Simulation summary

V<sub>2</sub>WFe (P4/mmm, tetragonal) | DFT (r2SCAN) | unscreened free-electron (Drude) plasma energy: 5.05 eV | smallest principal value of unscreened ħω_p: 4.97 eV | ħω of the lowest plasmon: 15.89 eV | percentage of solar radiation absorbed by an opaque slab: 38 % | luminous transmittance of a 10 nm thick film: 14 % | hyperbolic bandwidth: 0.00 eV
CaY<sub>5</sub>Bi<sub>6</sub> (C2/m, monoclinic) | r2SCAN+rVV10 | unscreened free-electron (Drude) plasma energy: 2.73 eV | ħω of the lowest plasmon: 14.51 eV | interband absorption edge: 0.44 eV | percentage of solar radiation absorbed by an opaque slab: 61 % | luminous transmittance of a 10 nm thick film: 42 % | hyperbolic bandwidth: 0.00 eV
La<sub>4</sub>SiSeS<sub>2</sub> (P2/m, monoclinic) | r2SCAN+rVV10 | unscreened free-electron (Drude) plasma energy: 3.77 eV | smallest principal value of unscreened ħω_p: 3.61 eV | ħω of the lowest plasmon: 11.87 eV | percentage of solar radiation absorbed by an opaque slab: 60 % | luminous transmittance of a 10 nm thick film: 57 % | hyperbolic bandwidth: 0.00 eV
CaPd<sub>2</sub>Si<sub>2</sub> (I4/mmm, tetragonal) | DFT (r2SCAN) | unscreened free-electron (Drude) plasma energy: 5.31 eV | smallest principal value of unscreened ħω_p: 5.19 eV | ħω of the lowest plasmon: 14.47 eV | LSPR quality factor −ε′/ε″ (λ = 633 nm): 0.92 | percentage of solar radiation absorbed by an opaque slab: 35 % | luminous transmittance of a 10 nm thick film: 44 %
ScMgSi (I4/mmm) | DFT (r2SCAN) | unscreened free-electron (Drude) plasma energy: 3.15 eV | smallest principal value of unscreened ħω_p: 1.93 eV | ħω of the lowest plasmon: 14.79 eV | percentage of solar radiation absorbed by an opaque slab: 49 % | luminous transmittance of a 10 nm thick film: 24 % | hyperbolic bandwidth: 0.00 eV
Y<sub>2</sub>Pt<sub>3</sub>InAl<sub>4</sub> (P-4m2, tetragonal) | DFT (r2SCAN) | unscreened free-electron (Drude) plasma energy: 4.79 eV | smallest principal value of unscreened ħω_p: 2.92 eV | ħω of the lowest plasmon: 15.01 eV | LSPR quality factor −ε′/ε″ (λ = 633 nm): 0.68 | percentage of solar radiation absorbed by an opaque slab: 38 % | luminous transmittance of a 10 nm thick film: 37 %
Sr2Cu3Ge (Fmmm) | DFT (r2SCAN) | unscreened free-electron (Drude) plasma energy: 3.38 eV | smallest principal value of unscreened ħω_p: 1.11 eV | ħω of the lowest plasmon: 11.49 eV | LSPR quality factor −ε′/ε″ (λ = 633 nm): 0.82 | percentage of solar radiation absorbed by an opaque slab: 39 % | luminous transmittance of a 10 nm thick film: 40 %
CaIn<sub>2</sub>Bi (I-4m2, tetragonal) | r2SCAN+rVV10 | unscreened free-electron (Drude) plasma energy: 4.70 eV | smallest principal value of unscreened ħω_p: 4.41 eV | ħω of the lowest plasmon: 12.17 eV | LSPR quality factor −ε′/ε″ (λ = 633 nm): 0.92 | percentage of solar radiation absorbed by an opaque slab: 27 % | luminous transmittance of a 10 nm thick film: 19 %
perovskite LiNiH<sub>3</sub> | DFT (r2SCAN) | unscreened free-electron (Drude) plasma energy: 6.27 eV | ħω of the lowest plasmon: 4.05 eV | optical transparency window width ΔE above the plasmon: 0.88 eV | LSPR quality factor −ε′/ε″ (λ = 633 nm): 0.87 | percentage of solar radiation absorbed by an opaque slab: 27 % | luminous transmittance of a 10 nm thick film: 40 %
PdPtGa4 (P4/mmm) | DFT (r2SCAN) | unscreened free-electron (Drude) plasma energy: 8.35 eV | smallest principal value of unscreened ħω_p: 8.28 eV | ħω of the lowest plasmon: 14.73 eV | LSPR quality factor −ε′/ε″ (λ = 633 nm): 2.1 | percentage of solar radiation absorbed by an opaque slab: 22 % | luminous transmittance of a 10 nm thick film: 47 %
MnRhPtGa (Pmmm, orthorhombic) | DFT (r2SCAN) | unscreened free-electron (Drude) plasma energy: 4.08 eV | smallest principal value of unscreened ħω_p: 3.19 eV | ħω of the lowest plasmon: 14.47 eV | percentage of solar radiation absorbed by an opaque slab: 43 % | luminous transmittance of a 10 nm thick film: 26 % | hyperbolic bandwidth: 0.00 eV
Sr<sub>6</sub>Au<sub>5</sub>Bi (Cmmm, orthorhombic) | DFT (r2SCAN) | unscreened free-electron (Drude) plasma energy: 3.28 eV | smallest principal value of unscreened ħω_p: 2.81 eV | ħω of the lowest plasmon: 9.71 eV | LSPR quality factor −ε′/ε″ (λ = 633 nm): 0.49 | percentage of solar radiation absorbed by an opaque slab: 46 % | luminous transmittance of a 10 nm thick film: 43 %